DFT results

We ran PBEsol with ACBN0's U's on NiO (nickel oxide) [Fm-3m, cubic] and found that its mean U of the most electronegative anion's p shell by ACBN0 is 3.4 eV.